Calculations on monoclinic AgRhSi₂ [P2₁/m] with vdW-DF-cx (remark: doubtful: it includes the strain energy of another functional's geometry) yield a formation energy of -0.23 eV/atom.
Calculations on tetragonal CoRhNi₄Zn₂C₂ [I4/mmm] with PET-OMat-S (machine-learned potential) yield an elastic constant C44 of 55.09 GPa, a Poisson's ratio (Hill average) of 0.338, a longitudinal speed of sound in a polycrystal of 6.005 km/s, a transverse speed of sound in a polycrystal of 2.971 km/s and an elastic Debye temperature of 445.9 K.
Calculations on cubic Pt₇Al [Fm-3m] (at 2 GPa) with HSE06 hybrid DFT (remark: doubtful) yield a density of states within about 0.2 eV of the Fermi level of 0.852 states/eV per atom.
With DFT (PBEsol), we obtain for monoclinic FeCoC [P2/m] (parallel spin configuration) a magnetic moment of 0.50 μB/atom.